Rb2HgCrF4 (space group I4/mmm) by r2SCAN+U -> formation enthalpy -2.5 eV/atom
Ti2BeP (space group Pmn21) by r2SCAN -> formation enthalpy -0.9 eV/atom
LaInGaH (space group P$\bar{6}$m2, no. 187) by r2SCAN -> formation enthalpy -0.6 eV/atom
RbBeF3 (space group Pm-3m) by r2SCAN0 -> formation enthalpy -3.0 eV/atom
Rb$_{2}$MgZnBr$_{6}$ (space group P4/m, no. 83) by r2SCAN -> formation enthalpy -1.6 eV/atom
Ba$_{2}$Fe$_{4}$Cr$_{2}$O$_{11}$ (space group R32, no. 155) by r2SCAN+U -> formation enthalpy -2.2 eV/atom
Li$_{3}$NiF$_{6}$ (space group C2/m, no. 12) by r2SCAN+U -> formation enthalpy -2.6 eV/atom
TiNbSn (space group P6$_{3}$/mmc, no. 194) by r2SCAN -> formation enthalpy -0.3 eV/atom
LiPrPtSn (space group F$\bar{4}$3m, no. 216) by PBE -> formation enthalpy -0.8 eV/atom
V$_{3}$CAs (space group Pnma, no. 62), treated as non-magnetic by r2SCAN -> formation enthalpy -0.6 eV/atom
ScNi$_{2}$B$_{2}$ (space group Cmmm, no. 65) by r2SCAN -> formation enthalpy -0.3 eV/atom
B$_{14}$Se$_{5}$ (space group P1, no. 1) by r2SCAN+rVV10 -> formation enthalpy -0.1 eV/atom
BaCrO$_{2}$ (space group P4/mmm, no. 123) by r2SCAN -> formation enthalpy -2.4 eV/atom
TiV2Cl6 (space group C2/m) by r2SCAN+rVV10 -> formation enthalpy -1.8 eV/atom
CaMn$_{2}$N$_{2}$ (space group P$\bar{3}$m1, no. 164) by r2SCAN+rVV10 -> formation enthalpy -0.8 eV/atom
MgMnSe$_{2}$ (space group P222$_{1}$, no. 17) by r2SCAN -> formation enthalpy -1.2 eV/atom
AgSbP$_{2}$Se$_{6}$ (space group P$\bar{3}$1c, no. 163), treated as non-magnetic by r2SCAN -> formation enthalpy -0.2 eV/atom
CaCu$_{4}$P$_{2}$ (space group R$\bar{3}$m, no. 166) by r2SCAN -> formation enthalpy -0.5 eV/atom
BaHfF$_{6}$ (space group Cmme, no. 67) by PBE -> formation enthalpy -3.8 eV/atom
CaSn$_{2}$As$_{2}$ (space group R$\bar{3}$m, no. 166) by r2SCAN+rVV10 -> formation enthalpy -0.6 eV/atom
Ni$_{2}$F$_{5}$ (space group P$\bar{1}$, no. 2) by r2SCAN+U -> formation enthalpy -2.0 eV/atom
CuHgTeI (space group Pmma, no. 51) by HSE06+D3 -> formation enthalpy -0.2 eV/atom
RbAuTe (space group P2$_{1}$3, no. 198) by r2SCAN+rVV10 -> formation enthalpy -0.7 eV/atom
CsCuWS$_{4}$ (space group I$\bar{4}$, no. 82) by PBE -> formation enthalpy -0.8 eV/atom